Indium replacing scandium in BCoNSc [P4/nmm] (1 in 8) was studied in DFT-r2SCAN, where its lattice parameter along the a axis equals 3.330 Å, its c-axis length equals 7.222 Å, its mean distance between the dopant and its 5 nearest neighbours equals 2.424 Å and its ΔV/V (per-atom volumes) equals 0.953 %.
Within DFT-HSE06, O$_{4}$SbSc [P2$_{1}$/c] is found to have a median optical transition energy of 10.23 eV.
A neutral Ge vacancy (next to 4 Ge) in Ge3Si2 [I41/amd] (30-atom cell, Si-rich) was studied in DFT-r2SCAN, where its energy of formation equals 3.10 eV.
CdCs$_{2}$K$_{2}$P$_{2}$(11$\bar{2}$0) [R$\bar{3}$m] (8.6 Å film) was studied in DFT-PBEsol, where its calculated band gap equals 0.46 eV.
C$_{6}$SiSn [I$\bar{4}$] was studied in DFT-r2SCAN, where its formation energy equals 0.74 eV atom⁻¹.
Within DFT-HSE06, titanium replacing tantalum (next to 7 Mo and 7 Ta) in Mo$_{2}$Ta$_{3}$ [R$\bar{3}$m] (1 in 21) (remark: doubtful: it includes the strain energy of another functional's geometry) is found to have a substitution energy E$_{sub}$ of 0.31 eV.
Within r²SCAN+rVV10, the (110) surface of NbWO4 [I41md] (4.9 Å film) is found to have a N(E) within ~0.2 eV of E$_{F}$ of 0.140 states/eV per atom.
Within DFT-PBEsol, NbRu3Ni2Al4 [Amm2] is found to have a θ$_{D}$^el of 496.2 K.
Within mBEEF, NiScSn(110) [F$\bar{4}$3m] (6.5 Å film) is found to have a N(E) within ~0.2 eV of E$_{F}$ of 0.932 states/eV per atom.
Within DFT (LDA), neutral interstitial nickel in As$_{2}$BaNbNi [I$\bar{4}$m2] (25-atom cell) is found to have a N(E) within ~0.4 eV of E$_{F}$ of 0.552 states/eV per atom.
AuGaSe$_{2}$(101) [P4$_{2}$/m] (4.4 Å film) was studied in DFT-r2SCAN, where its surface energy per unit area equals 0.29 J m⁻².
Within DFT-PBEsol, iodine replacing tellurium (site 3 of 3) in Au$_{2}$GaTe$_{3}$ [Cc] (1 in 18) is found to have a N(E) within ~0.4 eV of E$_{F}$ of 0.353 states/eV per atom.